First-principles data

At the r2SCAN level, interfacial Te occupying the As site at the Au(001)/GaAs(001) contact (1.56×10¹⁴ per cm²) (remark: a lone dopant may differ; an idealized interface; this method failed its lab check on Si and Ge) shows a shift of the electron barrier (doped less clean) of -0.31 eV.
According to r2SCAN, La substituting for Ni at the NiSi(001)/Si(001) interface (1.12×10¹⁴ per cm²) (remark: another sort of site lies lower; an idealized interface; this method failed its lab check) has a shift of the electron barrier (doped less clean) of -0.22 eV.